DFT results

formula & symmetry & theory & d_avg (S site to first-shell neighbours) [angstrom] \\
\hline
HfS2 & P2_1/c & DFT-PBEsol & 2.576 \\